DFT results

1. ordered In0.25Ga0.75Se0.75S0.25 [P3m1], +1% equibiaxial strain in (0001): PET-OMat-S+D3(BJ) (machine-learned potential) (remark: without LO-TO splitting) highest optical phonon frequency at Γ 304 cm^-1
2. NaLiSc2Te4 [P4/mmm]: DFT-PBE calculated bandgap 0.00 eV